First-principles data

Formula  Symmetry  Theory  Remark  Energy of mixing ΔE$_{mix}$ (reference states: SnGe$_3$TeSe$_3$ and SnPb$_3$TeSe$_3$, both in space group Pm) [meV/atom]
monoclinic Ge$_5$PbSe$_6$Sn$_2$Te$_2$  Cm, No. 8  PET-MAD-S 1.6 (machine-learned potential)  doubtful: it includes the strain energy of another functional's geometry  21.10
monoclinic GePb$_5$Se$_6$Sn$_2$Te$_2$  Cm, No. 8  LDA  doubtful: it includes the strain energy of another functional's geometry  26.79